## LaIrCu (No. 74)
PET-MAD-S 1.6 (machine-learned potential) results
bulk modulus B_0: 127 GPa

## Ag5Cu3 (No. 107)
LDA (VWN) results
DOS near E_F (about ±0.2 eV): 0.260 states/eV per atom